Computed values

[r2SCAN] thorium aluminum carbide ThAl4C4 in #87: band-gap shift per unit pressure = -3.2 meV/GPa, theoretical band gap volume deformation potential = 0.56 eV, theoretical hydrostatic deformation potential of the lowest direct gap (dE/d ln V) = 0.10 eV, incompressibility K = 172 GPa
[r2SCAN+rVV10] C20H14CuN10O14S4 in #2: heat of formation = -0.09 eV per atom
[r2SCAN+rVV10] sodium mercury iodide Na2HgI4 in #227: theoretical minimum vertical band gap in the presence of SOC = 1.38 eV
[r2SCAN+rVV10] ordered Mg0.5Cd0.5Te0.5Se0.5 in #24: heat of formation = -0.91 eV per atom
[r2SCAN] Y(CH3ON)2(HCO2)3 in #5: average electron effective mass = 7.80 m_e
[r2SCAN] Zr2Co3Pt3 in Pmmm: electronic density of states at the Fermi level N(E_F) = 0.30 per eV per atom
[HSE06] Ta2S3 in P6322: theoretical E_g (direct) = 1.00 eV
[r2SCAN] Y2RhIr intermetallic in #123: ε_2^inter(3 eV) = 8.2, ε_2^inter(5 eV) = 11
[r2SCAN] ScRuIrGa intermetallic in #47: product of resistivity and electron mean free path along the least favourable axis = 12.7 ×10⁻¹⁶ Ω m²
[r2SCAN+U] LiW6CCl18 in #1: distance between the nearest tungsten and carbon atoms = 2.22 Å, distance between the nearest tungsten and chlorine atoms = 2.38 Å, distance between the nearest lithium and chlorine atoms = 2.54 Å
[HSE06] calcium bismuth iron oxide Ca2BiFeO6 in #12: theoretical E_g (direct) = 2.34 eV, theoretical band gap with SOC = 2.14 eV
[r2SCAN] Sr2Ag3Sn intermetallic in #26: width of the photon-energy range with hyperbolic dispersion = 0.00 eV, mean imaginary part of the interband dielectric function from 800 to 2500 nm = 28
[r2SCAN] La2Cu3ZnGa4 intermetallic in #115: N_5d(E_F) of La in states/(eV·La atom) = 0.95, N_4f(E_F) of La in states/(eV·La atom) = 0.084, N_3d(E_F) of Cu in states/(eV·Cu atom) = 0.14, N_3d(E_F) of Zn in states/(eV·Zn atom) = 0.015, N_4s(E_F) of Ga in states/(eV·Ga atom) = 0.039, N_4p(E_F) of Ga in states/(eV·Ga atom) = 0.47
[r2SCAN] Ti6ZnC in R-3: main component V_zz of the EFG tensor at Ti = -5.03 ×10²¹ V/m², (V_xx − V_yy)/V_zz at the Ti site = 0.18, unsigned quadrupole coupling constant (QCC) of Ti = 30.0 MHz, highest NQR transition frequency for Ti = 6.42 MHz, main component V_zz of the EFG tensor at Zn = 0.45 ×10²¹ V/m², (V_xx − V_yy)/V_zz at the Zn site = 0.00
[r2SCAN] Zr8Fe2Rh in C2/m: N_4d(E_F) of Zr in states/(eV·Zr atom) = 0.63, N_3d(E_F) of Fe in states/(eV·Fe atom) = 0.49, N_4d(E_F) of Rh in states/(eV·Rh atom) = 0.36
[r2SCAN+rVV10] FrAmPo2 in R-3m: average QTAIM charge of Fr = 0.73 e, average QTAIM charge of Am = 1.42 e, average QTAIM charge of Po = -1.08 e
[r2SCAN] MnAu3Zn4 in I4/mmm: mean atomic volume = 15.4 A^3/atom
[r2SCAN] magnesium nickel germanide MgNi2Ge in #63: main component V_zz of the EFG tensor at Mg = 0.93 ×10²¹ V/m², (V_xx − V_yy)/V_zz at the Mg site = 0.35, unsigned quadrupole coupling constant (QCC) of Mg = 4.45 MHz, highest NQR transition frequency for Mg = 1.30 MHz, main component V_zz of the EFG tensor at Ni = -1.33 ×10²¹ V/m², (V_xx − V_yy)/V_zz at the Ni site = 0.45
[r2SCAN shifted to the HSE06 gap + SOC] BiCdO2At in #11: theoretical offset of the absorption onset above the band gap = 0.36 eV, lowest photon energy with direct absorption coefficient α_dir ≥ 10 μm⁻¹ = 2.84 eV, direct-transition absorption coefficient α(589 nm) = 2.3 per μm, maximum theoretical PV efficiency for a 0.5-micrometer-thick absorber (direct absorption only) = 18.0 %
[r2SCAN] Ta2NbSb in P42/mmc: N_5d(E_F) of Ta in states/(eV·Ta atom) = 0.38, N_4d(E_F) of Nb in states/(eV·Nb atom) = 0.39, N_5s(E_F) of Sb in states/(eV·Sb atom) = 0.004, N_5p(E_F) of Sb in states/(eV·Sb atom) = 0.021
[r2SCAN] La2Zn4Al3Sn intermetallic in #115: main component V_zz of the EFG tensor at La = 5.05 ×10²¹ V/m², (V_xx − V_yy)/V_zz at the La site = 0.56, unsigned quadrupole coupling constant (QCC) of La = 25.2 MHz, highest NQR transition frequency for La = 5.22 MHz, main component V_zz of the EFG tensor at Sn = -11.6 ×10²¹ V/m², (V_xx − V_yy)/V_zz at the Sn site = 0.00
[r2SCAN] Ir5AuZn6 in Immm: Re(ε) at 633 nm = -1.5, optical dielectric constant (imaginary part, 633 nm) = 18
[r2SCAN] Nb2Co3Ga intermetallic in #194: second-order elastic constant C11 = 328 GPa, second-order elastic constant C12 = 137 GPa, second-order elastic constant C13 = 117 GPa, second-order elastic constant C33 = 300 GPa, second-order elastic constant C44 = 62.8 GPa
[r2SCAN] Ti2Sn intermetallic in #139: n(Ti 3d) per atom summed over filled states = 3.0, normalized first moment of the occupied Ti 3d projected density of states about E_F = -1.38 eV, n(Sn 5s) per atom summed over filled states = 1.4, normalized first moment of the occupied Sn 5s projected density of states about E_F = -8.15 eV, n(Sn 5p) per atom summed over filled states = 3.1, normalized first moment of the occupied Sn 5p projected density of states about E_F = -3.17 eV